## Mn2Ir3Ge (P-3m1), at 6 GPa
DFT (PBEsol) results
single-crystal elastic constant C33: 474.4 GPa
single-crystal elastic constant C44: 87.23 GPa
largest atomic spin magnetic moment: 3.528 Bohr magnetons
νH: 0.333
longitudinal sound velocity vl (polycrystalline): 5.120 km s⁻¹
polycrystalline transverse sound velocity: 2.561 km s⁻¹

## Zr₂CoPtCu₂Sn₂ (P4̄m2, #115)
HSE06 hybrid DFT results
single-crystal elastic constant C33: 189.2 GPa
single-crystal elastic constant C44: 71.00 GPa
νH: 0.366
longitudinal sound velocity vl (polycrystalline): 4.630 km s⁻¹
polycrystalline transverse sound velocity: 2.129 km s⁻¹
Debye temperature ΘD from the average sound velocity: 280.9 K